First-principles data

crystal & case & method & average in-plane Young's modulus of the sheet [N/m] \\
\hline
PtZrSe$_4$ & 2D form & GGA-PBEsol & 46.79 \\